Calculated properties

## ErS [Fm-3m]
DFT-r2SCAN results
states at the Fermi level per eV per atom of its element (Er 5d): 0.67
states at the Fermi level per eV per atom of its element (S 3p): 0.076

## Ruddlesden-Popper Al2Gd2SrO7
r²SCAN shifted to the HSE06 gap results
refractive index at 589 nm (across c): 1.96
refractive index at 589 nm (along c): 1.98